Simulation summary

Ge3Si3N8 [P-6], Sb incorporated on the Ge sublattice, 1 of 6 replaced / r2SCAN+rVV10 (remark: doubtful: it includes the strain energy of another functional's geometry) / substitution energy: 4.2 eV
GeBi2Te4 [R3m], Sb substituting for Bi (site 2 of 2), 1 in 8 / LDA (remark: doubtful: it includes the strain energy of another functional's geometry) / substitution energy: 0.2 eV
alpha-SnS [Pnma], Br incorporated on the S sublattice, (100)-oriented, in-plane biaxial strain of +2.4%, 1 of 16 sites doped / LDA (remark: doubtful: it includes the strain energy of another functional's geometry) / substitution energy: 0.1 eV
osbornite (TiN), O incorporated on the N sublattice, 1 of 16 replaced / WC (remark: doubtful: it includes the strain energy of another functional's geometry) / substitution energy: -1.4 eV
B1 VC, Ti incorporated on the vanadium sublattice, 1 of 16 replaced / PBEsol / substitution energy: -0.8 eV
Sc2InAlN4 [C2/m], Ga substituting for Al, 1 in 4 / PBEsol (remark: doubtful: it includes the strain energy of another functional's geometry) / substitution energy: 2.0 eV
MgO [Fm-3m], Bi incorporated on the Mg sublattice, 1 of 16 replaced / LDA (remark: doubtful: it includes the strain energy of another functional's geometry) / substitution energy: 9.2 eV
PtPdTe4 [P-3m1], Br incorporated on the Te sublattice (next to 3 Pt), 1 of 16 replaced / PBE (remark: doubtful: it includes the strain energy of another functional's geometry) / substitution energy: 0.4 eV
Li2TiWO6 [R3], vanadium incorporated on the W sublattice, 1 of 4 replaced / WC (remark: doubtful: it includes the strain energy of another functional's geometry) / substitution energy: 1.9 eV
C15 CaAl2 [Fd-3m], Cd substituting for Al, 1 in 32 / AM05 (remark: doubtful: it includes the strain energy of another functional's geometry) / substitution energy: 0.3 eV
Hf3Ge3N8 [Imm2], O incorporated on the N sublattice (next to 2 Ge and 2 Hf), 1 of 16 replaced / PBE (remark: doubtful: it includes the strain energy of another functional's geometry) / substitution energy: -2.5 eV
MoGeSi [I4mm], Sb substituting for Ge, 1 in 9 / PET-OMat-S (machine-learned potential) / substitution energy: 1.2 eV
K2ZrO3 [Pnma], Ca incorporated on the K sublattice, 1 of 8 replaced / MACE-MPA-0+D3(BJ) (machine-learned potential) / substitution energy: -0.8 eV
Ge5Si7 [P3m1], P incorporated on the Si sublattice (site 6 of 7), 1 of 21 replaced / r2SCAN (remark: doubtful: it includes the strain energy of another functional's geometry) / substitution energy: 0.6 eV
TiTaSi4 [P-1], Ni incorporated on the Si sublattice (next to 4 Si, 3 Ta and 1 Ti), 1 of 24 replaced / PBE / substitution energy: -1.5 eV
TaMoS2Se2 [P-6m2], P substituting for S, 1 in 8 / PET-MAD-S 1.6 (machine-learned potential) (remark: doubtful: it includes the strain energy of another functional's geometry) / substitution energy: 2.0 eV